r²SCAN+D3(BJ) predicts that a neutral gallium vacancy (site 3 of 8) in triclinic Ga<sub>8</sub>Se<sub>3</sub>S<sub>5</sub> in P1 (32-atom simulation cell) has an average nearest-neighbor outward relaxation at the defect site of -0.267 angstrom and a maximum change in position of a host atom of 1.329 angstrom. r2SCAN meta-GGA gives a neutral aluminum antisite on the lithium site (next to 8 Al, 2 Li and 2 Mg) in tetragonal Li<sub>3</sub>MgAl<sub>4</sub> in P-4m2 (32-atom simulation cell) an average nearest-neighbor outward relaxation at the defect site of -0.004 angstrom and a maximum change in position of a host atom of 0.155 angstrom. r2SCAN meta-GGA gives a neutral Au-on-Zr antisite in HfZrAuAg in P4mm (32-atom cell) an average nearest-neighbor outward relaxation at the defect site of -0.021 angstrom and a maximum change in position of a host atom of 0.157 angstrom. r2SCAN meta-GGA gives a neutral In-on-Ga antisite in InGaN2 in P-4m2 (32-atom cell) an average nearest-neighbor outward relaxation at the defect site of 0.150 angstrom and a maximum change in position of a host atom of 0.155 angstrom. r2SCAN meta-GGA predicts that a neutral potassium vacancy in B1 potassium hydride (32-atom simulation cell) has an average nearest-neighbor outward relaxation at the defect site of 0.186 angstrom and a maximum change in position of a host atom of 0.186 angstrom. r2SCAN meta-GGA gives a neutral Cu vacancy (site 4 of 5) in PtCu5 in Cm (36-atom cell) an average nearest-neighbor outward relaxation at the defect site of -0.025 angstrom and a maximum change in position of a host atom of 0.096 angstrom. r²SCAN+D3(BJ) predicts that a neutral selenium antisite on the sulfur site (site 7 of 7) in trigonal TaSn<sub>3</sub>S<sub>7</sub>Se in P3m1 (36-atom simulation cell) has an average nearest-neighbor outward relaxation at the defect site of 0.035 angstrom and a maximum change in position of a host atom of 0.040 angstrom. r2SCAN meta-GGA gives a neutral indium vacancy in monoclinic barium indate (Ba<sub>2</sub>In<sub>2</sub>O<sub>5</sub>) in C2/c (36-atom simulation cell) an average nearest-neighbor outward relaxation at the defect site of 0.175 angstrom and a maximum change in position of a host atom of 0.761 angstrom. r2SCAN meta-GGA gives a neutral tellurium antisite on the germanium site (site 1 of 4) in triclinic copper germanium telluride (Cu<sub>2</sub>GeTe<sub>3</sub>) in P1 (24-atom simulation cell) an average nearest-neighbor outward relaxation at the defect site of 0.295 angstrom and a maximum change in position of a host atom of 0.489 angstrom. r2SCAN meta-GGA predicts that a neutral tin antisite on the copper site (next to 8 Pd and 4 Sn) in monoclinic Pd<sub>4</sub>Cu<sub>3</sub>Sn<sub>2</sub> in C2/m (36-atom simulation cell) has an average nearest-neighbor outward relaxation at the defect site of 0.053 angstrom and a maximum change in position of a host atom of 0.165 angstrom. r2SCAN meta-GGA gives a neutral tungsten vacancy (site 1 of 4) in trigonal TaW<sub>2</sub>N<sub>3</sub> in P3m1 (48-atom simulation cell) an average nearest-neighbor outward relaxation at the defect site of 0.023 angstrom and a maximum change in position of a host atom of 0.276 angstrom. r2SCAN meta-GGA gives a neutral gallium vacancy (8-fold site) in monoclinic Pd<sub>5</sub>CuGa<sub>6</sub> in C2/m (36-atom simulation cell) an average nearest-neighbor outward relaxation at the defect site of -0.192 angstrom and a maximum change in position of a host atom of 2.459 angstrom. r²SCAN+D3(BJ) gives a neutral tin vacancy (site 2 of 2) in trigonal TiSnS<sub>4</sub> in P3m1 (36-atom simulation cell) an average nearest-neighbor outward relaxation at the defect site of -0.043 angstrom and a maximum change in position of a host atom of 0.067 angstrom. r2SCAN meta-GGA gives a neutral Hf vacancy in HfPTe in C2/m (30-atom cell) an average nearest-neighbor outward relaxation at the defect site of -0.014 angstrom and a maximum change in position of a host atom of 0.179 angstrom. r2SCAN meta-GGA gives a neutral hafnium antisite on the aluminum site (site 1 of 2) in orthorhombic Hf<sub>2</sub>Zr<sub>2</sub>Al<sub>3</sub> in Cmmm (28-atom simulation cell) an average nearest-neighbor outward relaxation at the defect site of 0.034 angstrom and a maximum change in position of a host atom of 0.050 angstrom. r2SCAN meta-GGA gives a neutral silicon vacancy (site 5 of 6) in monoclinic SnSi<sub>6</sub> in C2/m (42-atom simulation cell) an average nearest-neighbor outward relaxation at the defect site of -0.547 angstrom and a maximum change in position of a host atom of 1.854 angstrom. r2SCAN meta-GGA predicts that a neutral copper vacancy (8-fold site) in orthorhombic Sr<sub>5</sub>Cu<sub>3</sub> in Fmmm (32-atom simulation cell) has an average nearest-neighbor outward relaxation at the defect site of 0.077 angstrom and a maximum change in position of a host atom of 0.095 angstrom. r2SCAN meta-GGA predicts that a neutral copper vacancy (site 1 of 3) in tetragonal Mg<sub>4</sub>IrCu<sub>3</sub> in P4/mmm (32-atom simulation cell) has an average nearest-neighbor outward relaxation at the defect site of -0.044 angstrom and a maximum change in position of a host atom of 0.084 angstrom. r2SCAN meta-GGA gives a neutral hydrogen vacancy (1-fold site) in tetragonal Cs<sub>3</sub>PdH<sub>5</sub> in P4/mbm (36-atom simulation cell) an average nearest-neighbor outward relaxation at the defect site of 0.041 angstrom and a maximum change in position of a host atom of 0.158 angstrom. r2SCAN meta-GGA predicts that a neutral carbon vacancy in rhombohedral V<sub>2</sub>CS in R-3m (28-atom simulation cell) has an average nearest-neighbor outward relaxation at the defect site of -0.112 angstrom and a maximum change in position of a host atom of 0.134 angstrom. r2SCAN meta-GGA predicts that a neutral indium vacancy in tetragonal Nb<sub>3</sub>In in P4/mmm (32-atom simulation cell) has an average nearest-neighbor outward relaxation at the defect site of -0.050 angstrom and a maximum change in position of a host atom of 0.097 angstrom. DFT (PBEsol) gives a neutral Ge vacancy in Ag2SnGeBr6 in R3 (40-atom cell) an average nearest-neighbor outward relaxation at the defect site of -0.037 angstrom. r2SCAN meta-GGA gives a neutral nitrogen vacancy in trigonal Hf<sub>6</sub>NS in P-31c (32-atom simulation cell) an average nearest-neighbor outward relaxation at the defect site of 0.011 angstrom and a maximum change in position of a host atom of 0.039 angstrom. r²SCAN+D3(BJ) predicts that a neutral tellurium vacancy in monoclinic TeAsI in P2<sub>1</sub>/m (24-atom simulation cell) has an average nearest-neighbor outward relaxation at the defect site of -0.176 angstrom and a maximum change in position of a host atom of 0.605 angstrom.